Calculated properties

[r²SCAN] Cr2Ge [C2/m]: ρ = 6.64 g cm⁻³, energy relative to competing phases = 31 meV atom⁻¹, E_coh = 3.60 eV atom⁻¹, DOS at EF = 0.46 per eV per atom
[r²SCAN+rVV10] AgBi2Te4 [P-3m1, #164]: enthalpy of formation = -0.17 eV atom⁻¹
[r²SCAN+U+rVV10] Fe3(HPO4)(H2PO4)(OH)6·6H2O [P1, #1]: shear modulus = 30 GPa, Young's modulus (Y) = 78 GPa
[diffusion Monte Carlo on cohesion (with LDA's fixed nodes, against r²SCAN)] Ca3P2 [R-3c, #167]: DMC correction to E_coh = -0.21 eV atom⁻¹